DFT results

1. La on Hf's site in a stack of monoclinic HfO2(010) between TiN(001) electrodes, 4.5 Å from the electrode's outer plane at interface 1, in the monoclinic HfO2, at a site bonded to 6 O, 9.4×10¹³ per cm²: LAK (remark: one site in one model; the defect moves or rebonds away from this site) defect charge state in electronic equilibrium with the electrode -1 e, Bader electron transfer from the defect to the electrode -0.53, lanthanum Bader charge 2.23 e